Calculated properties

[r²SCAN+rVV10] dimer-reconstructed Si(100)-(2×1) surface with each dimer atom capped by one H, etch step (*Si)2(*SiH)SiF + HCl(g) → (*Si)2SiClF + *SiH2 (HCl breaking the Si-Si dimer bond), 1.18 nm² cell: Si-Cl separation at the saddle point (bond formed in the reaction) = 3.04 Å, Si-H separation at the saddle point (bond formed in the reaction) = 1.72 Å, Cl-H separation at the saddle point (bond broken in the reaction) = 1.85 Å, r‡(Si-Si), bond cleaved in the reaction = 2.92 Å, ω_imag at the TS, lower bound on its absolute value = 634 1/cm